Computed values

Formula & Symmetry & Case & Theory & Site spin magnetisation (Voronoi-cell integration) [electrons] \\
\hline
monoclinic HfO2 & P2_1/c & Pd substituting for Hf (PdHf), charge -1, spin 1/2, about C1 symmetry, nucleus: Hf with 7 O at 1.99 to 2.30 Å, 3.92 Å from the atom with the most spin & r²SCAN on HSE06 geometries & 0.009 \\